Calculated properties

Task: estimate the r2SCAN+U result for KAgNpBr6 (potassium silver neptunium bromide) (P-31c, trigonal).
Answer: magnetic moment 0.33 μB per atom